| formula | system | functional | remark | ΔE_band relative to E_F at cation plane no. 1 (defective − defect-free) [eV] | ΔE_band relative to E_F at cation plane no. 2 (defective − defect-free) [eV] | ΔE_band relative to E_F at cation plane no. 3 (defective − defect-free) [eV] | ΔE_band relative to E_F at cation plane no. 4 (defective − defect-free) [eV] | ΔE_band relative to E_F at cation plane no. 5 (defective − defect-free) [eV] | ΔE_band relative to E_F at cation plane no. 6 (defective − defect-free) [eV] |
|---|---|---|---|---|---|---|---|---|---|
| a shorted capacitor of wurtzite AlN (0001) between Al(111) electrodes | 8 cation planes thick, fcc Al strained to fit the film, abrupt single-domain model, polarized from bottom to top, with one N vacancy in the layer of cation plane 2 from the bottom, one per 58 Å², neutral cell, planes counted from the interface that the polarization points away from | r2SCAN+rVV10 | not checked against measurements; an electrode reconstructed | -0.51 | -0.97 | -0.71 | -0.56 | -0.42 | -0.29 |